Calculations on an unsupported (011) nanosheet comprising 8 cationic layers of orthorhombic Pca21-ZrO2 (polar c axis, 1×2 supercell, 3 F⁻ adsorbed on the positive surface and as many O replaced by F on the negative surface per 76 Å² cell) with one-shot HSE06 on r²SCAN+rVV10 orbitals and geometries (remark: not checked against measurements; includes the effect of the field from its faces' net charge; it may have no barrier to the lower form; only metastable) yield a slab excess energy over the bulk crystal and isolated HF and H2O at 0 K, divided by the combined area of both faces of 0.608 J m-2 and an energy above the monoclinic bulk (space group P21/c), with HF and H2O referenced to the free molecules at 0 K of 241.9 meV per cation.
With r²SCAN on r²SCAN+rVV10 geometries, we obtain for an unsupported 7-cation-layer HfO2 (112) slab cleaved from the tetragonal P42/nmc phase (indexed with a = 3.6 Å, b = 3.6 Å, c = 5.2 Å, no adsorbates) (remark: not checked against measurements; the film left that phase as it relaxed, and what it became depends on the search) a surface excess energy per unit area relative to the parent crystal, averaged over both sides of 1.686 J m-2, an energy above the bulk monoclinic (P21/c) polymorph of 694.1 meV per cation and a magnitude of the vacuum potential step across the slab of 0.18 eV.